At the r²SCAN+rVV10 level, the reaction O-H* + HfCl4 → O-HfCl3* + HCl at a full inhibitor layer of 3-hexyne (bound by hexyne + H* → C6H11*; 3.1 per nm²) on TiN(111), with a full layer of O in the places of the next N, and H on one O in three (1.62 nm² cell) (remark: not checked against measurements; from a constrained structure, not a true saddle; the true top may be higher) shows a transition-state energy (relative to the separated reactants) of 1.08 eV, an activation barrier (from the adsorbed state) of 1.52 eV and a shift of the transition-state energy by the inhibitor (inhibited less uninhibited surface, each at its best site) of 2.17 eV.